Calculated properties

Task: estimate the LAK on r2SCAN geometries result for an O atom (bonded to 1 In and 2 Ga; 3.50 Å from the defect) at interstitial H (charge -1; as H on metal; nearest metals Ga at 1.6 Å, Ga at 2.5 Å, In at 2.7 Å, Ga at 3.2 Å and Ga at 3.8 Å) in amorphous InGaZnO4 of low density (5.24 g/cm³) (remark: such values missed their lab check; a learned potential made the glass; usually not the lowest form at this charge).
Answer: nuclear quadrupole coupling constant C_Q of ¹⁷O 4.74 MHz